r2SCAN+rVV10 gives LiInP₂Se₆ [#163] a crystal density of 4.55 g/cm3, a formation energy ΔEcp relative to the most competing phases of -30 meV atom⁻¹ and an atomisation energy per atom of 3.29 eV atom⁻¹.

r2SCAN meta-GGA gives Sr₂AlSbO₆ [#12] a crystal density of 5.94 g/cm3, a formation energy ΔEcp relative to the most competing phases of -28 meV atom⁻¹ and an atomisation energy per atom of 5.46 eV atom⁻¹.

DFT (PBE) predicts that Pa₂Ga [#140] has a crystal density of 12.60 g/cm3, a formation energy ΔEcp relative to the most competing phases of 35 meV atom⁻¹, an atomisation energy per atom of 5.67 eV atom⁻¹ and a density of states at the Fermi energy of 2.25 per eV per atom.

r2SCAN meta-GGA predicts that K₃Ca₂SbO₆ [#12] has a crystal density of 3.80 g/cm3, a formation energy ΔEcp relative to the most competing phases of -31 meV atom⁻¹ and an atomisation energy per atom of 4.46 eV atom⁻¹.

r2SCAN meta-GGA predicts that chromium diphosphide (CrP₂) [#12] has a crystal density of 5.04 g/cm3, a formation energy ΔEcp relative to the most competing phases of 79 meV atom⁻¹, an atomisation energy per atom of 3.77 eV atom⁻¹ and a density of states at the Fermi energy of 0.20 per eV per atom.

r2SCAN meta-GGA gives CsIClF [P21/m] a crystal density of 3.39 g/cm3 and an atomisation energy per atom of 2.67 eV atom⁻¹.

rev-vdW-DF2 predicts that Sn₂TeBr₂ [#166] has a crystal density of 5.20 g/cm3 and a formation energy ΔEcp relative to the most competing phases of 37 meV atom⁻¹.

r2SCAN+rVV10 gives BiSbO₃ [#14] a crystal density of 7.81 g/cm3, a formation energy ΔEcp relative to the most competing phases of 49 meV atom⁻¹ and an atomisation energy per atom of 4.17 eV atom⁻¹.

r2SCAN+rVV10 gives Li₂AuI₃ [#21] a crystal density of 5.01 g/cm3 and an atomisation energy per atom of 2.80 eV atom⁻¹.

DFT (PBEsol) gives NaYPd₂Bi₂ [#194] a crystal density of 8.94 g/cm3 and a density of states at the Fermi energy of 0.35 per eV per atom.

DFT (PBEsol) gives BaPaP₂ [#166] a crystal density of 6.76 g/cm3 and a density of states at the Fermi energy of 0.99 per eV per atom.

r2SCAN meta-GGA gives CaCuP [#194] a crystal density of 4.07 g/cm3, a formation energy ΔEcp relative to the most competing phases of -131 meV atom⁻¹, an atomisation energy per atom of 4.12 eV atom⁻¹ and a density of states at the Fermi energy of 0.04 per eV per atom.

optB86b-vdW gives Tl₃In₂F₇ [#1] a crystal density of 6.86 g/cm3 and a formation energy ΔEcp relative to the most competing phases of 36 meV atom⁻¹.

r2SCAN+rVV10 predicts that Na2SnAs2 [Cmc21] has a crystal density of 4.21 g/cm3 and an atomisation energy per atom of 2.79 eV atom⁻¹.

r2SCAN meta-GGA predicts that LiPt₈Ga₁₆ [#225] has a crystal density of 10.55 g/cm3, a formation energy ΔEcp relative to the most competing phases of 0 meV atom⁻¹, an atomisation energy per atom of 4.34 eV atom⁻¹ and a density of states at the Fermi energy of 0.33 per eV per atom.

r2SCAN meta-GGA gives ScTaN2 [I41/amd] a crystal density of 9.80 g/cm3, an atomisation energy per atom of 7.09 eV atom⁻¹ and a density of states at the Fermi energy of 0.255 per eV per atom.